First-principles data

1. amorphous HfO₂ with 6.7×10¹⁴ OH/cm², reaction C8H11O2Si* + H2O → C8H12O3Si + H* at a full inhibitor layer of trimethoxy(phenyl)silane (bound by SiPh(OMe)3 + H* → SiC8H11O2* + CH4O; 2.5 per nm²), 10 Pa gas pressure, 1.19 nm² cell: transition-state theory on optB88-vdW//r2SCAN+rVV10 (remark: r2SCAN+rVV10 missed its lab check on layers' densities and losses; a higher saddle may lie on the way; one patch of a glass that a learned potential made; the loss may only thin the layer; with estimated vibrations) log10 of the net rate per site in s⁻¹ at 150 °C, ignoring competing reactions -7.9, log10 of the net rate per site in s⁻¹ at 250 °C, ignoring competing reactions -5.7, log10 of the net rate per site in s⁻¹ at 350 °C, ignoring competing reactions -4.2, log10 of the net rate per site in s⁻¹ at 450 °C, ignoring competing reactions -3.1